First-principles data

| Compound | Space group | Case | measured | Method | Remark | Surface energy [J/m²] |
|---|---|---|---|---|---|---|
| TiVO4 | I-4m2 | (100) surface, 7.5 Å film | - | PBE | - | 0.40 |
| rhombohedral IGZO (InGaZnO₄) | R3m | (112̄0)-oriented surface, 6.6 Å thick layer | - | TPSS | doubtful: it includes the strain energy of another functional's geometry | 0.98 |
| orthorhombic Ga₄Pt (110) surface | Ccce | 5.0 Å thick layer | - | PBEsol | - | 0.73 |
| dhcp palladium (0001) surface | - | 15.8 Å thick layer | Pd (fcc, Fm-3m): mean surface energy 2.1 J/m² | MEAM (force field) | - | 1.40 |
| Pt2Mo-type VNi2 | Immm | (100) surface, 3.7 Å film | - | PBEsol | - | 2.93 |
| WMnCo2P2 | Pmn21 | (100) surface, 5.3 Å film | - | PBEsol | - | 2.64 |
| cubic AlAgLi₂ (110) surface | F4̄3m | 4.4 Å thick layer | - | MACE-MPA-0 (machine-learned potential) | - | 0.75 |
| hexagonal gallium phosphide (112̄0) surface | - | 3.8 Å thick layer | GaP (F-43m): surface energy 2.6 J/m² (single crystal, (100) face, indentation bend fracture) | PBEsol+D3(BJ) | - | 0.92 |